compound	space group	system	method	dilatation normal to the fault plane [Å]	electron potential-energy step across the fault, towards the cation face [eV]
GaAs	P63mc	I2 stacking fault on (0001)	DFT-r2SCAN	-0.036	0.001